Simulation summary

Within r2SCAN meta-GGA, near-interface C_O plus H in an a-Al$_2$O$_3$/a-InGaZnO$_4$ stack (6.3 Å into the amorphous InGaZnO4 from interface 2) (remark: one site in one model; shallow levels aren't counted; the passivant doesn't stay bonded at the defect; the defect moves or rebonds away from this site; its depth differs with its charge) is found to have a q for E$_{VBM}$ ≤ E$_F$ ≤ E$_{CBM}$ in a-InGaZnO$_4$ of 7 e.
a regular Si atom (as a self-trapping site) near the interface of amorphous SiO2 on amorphous InGaZnO4 (0.1 Å into the amorphous InGaZnO4 from interface 2, at a site bonded to 4 O) was studied in TASK (remark: one site in one model; shallow levels aren't counted), where its q for E$_{VBM}$ ≤ E$_F$ ≤ E$_{CBM}$ in a-InGaZnO$_4$ equals 0.00 e.